DFT results

Within optB86b-vdW on r2SCAN geometries, Ru-site Ge in TiRu (Pm3̄m) (remark: not checked against measurements) is found to have a solution energy of Ge relative to bulk Ge and bulk Ru of 1.11 eV.
Within r²SCAN, Si-site Ta in TiSi (Pnma) (element-rich limits at μi = μi(pure element) or where a vacancy formation energy reaches zero, other compounds neglected) (remark: not checked against measurements) is found to have a Ta impurity formation energy in the Ti-rich limit, referenced to bulk Ta of 1.92 eV and a Ta impurity formation energy in the Si-rich limit, referenced to bulk Ta of 3.53 eV.
Within optB86b-vdW on r2SCAN geometries, Pd on Nb's site in NbAl3 (I4/mmm) (remark: not checked against measurements) is found to have a solution energy of Pd relative to bulk Pd and bulk Nb of 0.54 eV.
Mg on Ta's site in TaN (P-62m) (the lowest of the inequivalent sites) was studied in RPBE on r2SCAN geometries (remark: not checked against measurements; may not be converged with the cell's size), where its solution energy of Mg relative to bulk Mg and bulk Ta equals 0.41 eV.
Cl in an interstitial position in AlTa₂C (P6₃/mmc) (ground-state configuration, Cl adjacent to 2 Ta and 3 Al, for HCl reacting to give dissolved Cl and free H₂) was studied in RPBE on rescaled r2SCAN geometries (remark: not checked against measurements), where its dissolution energy neglecting zero-point vibrations equals 3.44 eV and its ΔE_sol (with r2SCAN ZPE correction) equals 3.45 eV.
One N2 molecule in amorphous Na2Si2O5 (at one cell's lowest site, centred 2.92 Å from the nearest atom of the undisturbed glass, closest contact N to Na 2.46 Å) was studied in rev-vdW-DF2 on r2SCAN+rVV10 geometries (remark: not checked against measurements; a learned potential made the glass; bonds of the glass change), where its gas insertion energy E_ins (w.r.t. the free gas, negative for binding) equals -0.24 eV.
Al-site Cd in Al₃Ni₂ (P3̄m1) (most stable of the symmetry-inequivalent sites, chemical-potential limits from the pure elements or the onset of spontaneous vacancies, other compounds neglected) was studied in RPBE on r2SCAN geometries (remark: not checked against measurements), where its Cd impurity formation energy in the Ni-rich limit, referenced to bulk Cd equals 0.47 eV and its Cd impurity formation energy in the Al-rich limit, referenced to bulk Cd equals 1.46 eV.
One Cl atom captured by the Si monovacancy in RhSi (Pnma) (Cl with 6 Rh and 2 Si neighbors, incl. vacancy formation, μ_Cl from HCl with H₂ released, μ_Si from pure Si) was studied in r²SCAN (remark: not checked against measurements), where its dissolution energy neglecting zero-point vibrations equals 3.90 eV and its ZPE-corrected solution energy equals 3.89 eV.
Sb on Zr's site in ZrB2 (P6/mmm) (rich limits set by the pure elements or spontaneous vacancies, ignoring other compounds) was studied in RPBE on r2SCAN geometries (remark: not checked against measurements; may not be converged with the cell's size), where its Sb impurity formation energy in the Zr-rich limit, referenced to bulk Sb equals 7.25 eV and its Sb impurity formation energy in the B-rich limit, referenced to bulk Sb equals 4.26 eV.
Within RPBE on rescaled r2SCAN geometries, S in an interstitial position in AlSc (Pm3̄m) (ground-state configuration, S adjacent to 2 Al and 4 Sc, for H₂S reacting to give dissolved S and free H₂) (remark: not checked against measurements) is found to have a dissolution energy neglecting zero-point vibrations of 0.08 eV and a ΔE_sol (with r2SCAN ZPE correction) of 0.02 eV.
Within r²SCAN, Ir in an interstitial position in Mo₂C (Pbcn) (remark: not checked against measurements; a lower, disordered structure isn't counted) is found to have a dissolution energy of Ir, referenced to bulk Ir of 5.54 eV.
Al-site In in Al₃Ru₂ (I4/mmm) (most stable of the symmetry-inequivalent sites) was studied in optB86b-vdW on r2SCAN geometries (remark: not checked against measurements), where its solution energy of In relative to bulk In and bulk Al equals 1.65 eV.